Task: estimate the PBEsol + transition-state theory with r2SCAN vibrations result for Hf–Si vacancy pair in HfSi (space group Pnma) (remark: the same calculation in r2SCAN missed its lab check on diffusion in compounds; a lower path may exist).
Answer: log10 of the defect diffusion coefficient along the a axis in cm²/s at 300 °C -19.2

Q: What does r2SCAN + transition-state theory with r2SCAN vibrations give for a single Ti adatom on the Si-terminated (010) surface of C49-TiSi2 (bulk-truncated surface, most stable termination) (remark: this method missed its lab check on pure metals' adatoms; its lowest form is Si vacancy plus Ti on Si's site plus 2 × Si adatom; a lower path may exist; this ideal face wouldn't be stable in equilibrium)?
A: The log10 D of the defect itself, not weighted by its concentration, in cm²/s at 300 °C along [100] is -9.4, the log10(δD_s / cm³ s⁻¹) at 100 °C along [100], stoichiometric crystal is -32.3, the log10(δD_s / cm³ s⁻¹) at 300 °C along [100], stoichiometric crystal is -24.7 and the log10(δD_s / cm³ s⁻¹) at 400 °C along [100], stoichiometric crystal is -22.7.

Task: estimate the r2SCAN + transition-state theory with r2SCAN vibrations result for a native vanadium interstitial in Al3V (space group I4/mmm) (Al3Ti-type structure) (remark: this method missed its lab check on diffusion in compounds; a lower path may exist; uses lower magnetic states in which it wasn't relaxed).
Answer: log10 of the defect diffusion coefficient along the c axis in cm²/s at 300 °C -17.7

Task: estimate the r2SCAN + transition-state theory with an assumed prefactor result for the Cu adatom on Al-terminated D513 Cu2Al3(0001) (without surface reconstruction) (remark: this method missed its lab check on pure metals' adatoms; no saddle was resolved above the path's highest minimum; the saddle point is unconfirmed; another, rearranged cut of this plane is lower; this ideal face wouldn't be stable in equilibrium).
Answer: log10 of the defect diffusivity in cm²/s at 300 °C -13.0

Task: estimate the r2SCAN + transition-state theory with r2SCAN vibrations result for the Si adatom on the Si-terminated (211) surface of CuAl2-type Ta2Si (most stable rearrangement of the surface atoms found with 1×1 periodicity) (remark: this method missed its lab check on pure metals' adatoms; this form of the face wouldn't be stable in equilibrium).
Answer: log10 D of the defect itself, not weighted by its concentration, in cm²/s at 300 °C along [-111] -11.5

Q: What does RPBE + transition-state theory with r2SCAN vibrations give for an adatom of silicon on the Fe2P-type Pd2Si(11-21) surface terminated by both Pd and Si atoms (most stable rearrangement of the surface atoms found with 1×1 periodicity) (remark: the same calculation in r2SCAN missed its lab check on pure metals' adatoms; the vibrations may not be converged with the k-points; the crystal distorts easily, so it may depend on the cell; may be far off, as the crystal is nearly unstable; the path runs obliquely to this direction)?
A: The log10 D of the defect itself, not weighted by its concentration, in cm²/s at 300 °C along [11-2] is -7.1, the log10(δD_s / cm³ s⁻¹) at 100 °C along [11-2], stoichiometric crystal is -29.2, the log10(δD_s / cm³ s⁻¹) at 300 °C along [11-2], stoichiometric crystal is -22.6 and the log10(δD_s / cm³ s⁻¹) at 400 °C along [11-2], stoichiometric crystal is -20.9.

Task: estimate the RPBE + transition-state theory with r2SCAN vibrations result for an adatom of silicon on the MnP-type RhSi(010) surface terminated by both Rh and Si atoms (without surface reconstruction) (remark: the same calculation in r2SCAN missed its lab check on pure metals' adatoms).
Answer: log10 D of the defect itself, not weighted by its concentration, in cm²/s at 300 °C along [100] -10.7, log10(δD_s / cm³ s⁻¹) at 100 °C along [100], stoichiometric crystal -27.3, log10(δD_s / cm³ s⁻¹) at 300 °C along [100], stoichiometric crystal -21.3 and log10(δD_s / cm³ s⁻¹) at 400 °C along [100], stoichiometric crystal -19.7

Task: estimate the RPBE + transition-state theory with r2SCAN vibrations result for Si vacancy in NiSi (space group Pnma) (remark: the same calculation in r2SCAN missed its lab check on diffusion in compounds).
Answer: log10 of the defect diffusion coefficient along the c axis in cm²/s at 300 °C -13.4